Simulation summary

Crystal; Space group; Case; Functional; Remark; Result
amorphous Si3N4, surface groups: 4.3 NH2/nm² + 4.3 NH/nm²; -; "tricarbonyl(2,3-dimethylbutadiene)ruthenium adsorbed on a full inhibitor layer of acetylacetone (enol) (bound by Hacac + NH2* → C5H7O2* + NH3; 3.4 per nm²), less one molecule per cell,, 1.16 nm² cell"; transition-state theory on r²SCAN+rVV10; "not checked against measurements; one patch of a glass that a learned potential made; the slab has a lower form; with estimated vibrations"; "Arrhenius activation energy of molecular desorption (250 °C) 0.67 eV; log10 of the prefactor of molecular desorption in s⁻¹ (250 °C) 18.4; log10 of the rate constant of molecular desorption in s⁻¹ (150 °C) 10.5; log10 of the rate constant of molecular desorption in s⁻¹ (250 °C) 12.0; log10 of the rate constant of molecular desorption in s⁻¹ (350 °C) 13.0"
OH-terminated amorphous SiO2 (4.1 OH nm⁻²); -; "reaction O-[C5H13O2Si]* + Mo(NtBu)2(NMe2)2 → O-Mo(NtBu)2(NMe2)* + [C5H13O2Si]NMe2 (Mo(NtBu)2(NMe2)2 = bis(tert-butylimido)bis(dimethylamido)molybdenum) at a full inhibitor layer of trimethoxy(propyl)silane (bound by Si(nPr)(OMe)3 + H* → SiC5H13O2* + CH4O; 2.8 per nm²), less one molecule per cell,, 1.45 nm² cell, gas at 10 Pa"; transition-state theory on optB88-vdW//r²SCAN+rVV10; "not checked against measurements; an unconfirmed saddle; one patch of a glass that a learned potential made; the separated products may be too high; the slab has a lower form; with estimated vibrations"; "log10 of the net rate per site in s⁻¹, ignoring competing reactions (150 °C) -20.2; log10 of the net rate per site in s⁻¹, ignoring competing reactions (250 °C) -17.4; log10 of the net rate per site in s⁻¹, ignoring competing reactions (350 °C) -15.6"
amorphous InGaZnO4 quenched at 3 K/ps; -; Ga atom (bonded to 5 O at 1.83 to 2.23 Å), defect-free, quenched sample 7; r²SCAN with semicore states; "such values missed their lab check; a learned potential made the glass"; quadrupole coupling C_Q of ⁷¹Ga -25.0 MHz
amorphous multicomponent oxide with In, Ga and Zn cations in a mole ratio of 2:1:2; -; "O atom (bonded to 1 In, 1 Ga and 1 Zn; 2.82 Å from the defect) at an O vacancy holding one H (charge -1; as H on metal; the missing O was bonded to 3 In; nearest metals In at 2.1 Å, In at 2.1 Å, In at 2.2 Å, Ga at 3.3 Å and In at 3.3 Å)"; r²SCAN; "such values missed their lab check; a learned potential made the glass; metals trap two of the electrons, and in HSE06 such forms are almost never as stable as charge +1"; "quadrupole coupling C_Q of ¹⁷O 2.91 MHz; field-gradient asymmetry η 0.10"
gas-phase dissociation Ta(NtBu)(NH2)2⁺ → Ta(NH2)2⁺ + NtBu; -; -; ωB97M-V//ωB97X-D3(BJ); "not checked against measurements; a ground state's spin is unsure"; dissociation energy at 0 K 6.04 eV
MeNH2 adsorbed on TiN(111), with a full layer of NH in the places of the next N; -; coverage 1.08 per nm², intact; r²SCAN+rVV10; "not checked against measurements; an idealized termination"; adsorption energy (negative if bound) -0.33 eV
amorphous ternary oxide containing indium and zinc in a mole ratio of 1 to 3; -; O atom (bonded to 1 In and 3 Zn at 1.92 to 2.13 Å), defect-free, quenched sample 1; LAK on r²SCAN geometries; "such values missed their lab check; a learned potential made the glass"; quadrupole coupling C_Q of ¹⁷O -2.86 MHz
chlorinated monoclinic HfO2(-111) surface at a Cl coverage of 9.2 nm⁻²; -; reaction Hf(OCH3)* + 3 Cl* → Hf vacancy + HfCl3(OCH3)(g) at a top Hf atom (originally bonded to 4 O and 3 Cl), 1.31 nm² cell; ωB97M-V//r²SCAN+rVV10; "not checked against measurements; includes the strain of a crowded layer; may include a rearrangement of the surface"; desorption energy of the etch product 2.46 eV
CO on N-precovered Rh(111) (4.0 N/nm²); -; 1.01 nm² cell; rev-vdW-DF2; -; "net Bader charge on the adsorbate -0.08 e; work function change on adsorption 0.08 eV; highest harmonic wavenumber of the adsorbate 2010 cm-1"
amorphous multicomponent oxide with In, Ga and Zn cations in a mole ratio of 1:3:6; -; "Zn atom (bonded to 4 O; 3.28 Å from the defect) at an O vacancy holding one H (charge -1; as H on metal; the missing O was bonded to 2 Ga and 2 Zn; nearest metals Ga at 1.3 Å, Zn at 1.8 Å, Zn at 2.0 Å, Zn at 3.1 Å and Ga at 3.6 Å)"; r²SCAN; "not checked against measurements; a learned potential made the glass; metals trap two of the electrons, and in HSE06 such forms are almost never as stable as charge +1; includes a lasting rearrangement of the glass; without the cell's charged background, about 0.2 eV higher per unit of positive charge; with the core hole its sign may differ"; "initial-state Zn 1s binding-energy shift (relative to its element's mean in the defect-free film) -0.61 eV; initial-state Zn 1s binding-energy shift (relative to the same atom without the defect) 0.24 eV"
Mo(PF3)6 (g) + 18 H2O (g) = Mo (s) + 9 O2 (g) + 6 PH3 (g) + 18 HF (g); -; -; ωB97M(2) with measured sublimation enthalpies; the same calculation in ωB97M-V missed its lab check; reaction enthalpy at 298 K 55.78 eV
HfSi2; Cmcm; Hf on Si's site paired with one Si vacancy; r²SCAN; not checked against measurements; "migration volume (along c) 3.3 Å³; Vineyard attempt frequency (along c) 14 THz; magnitude of the saddle's imaginary frequency (along c) 0.8 THz"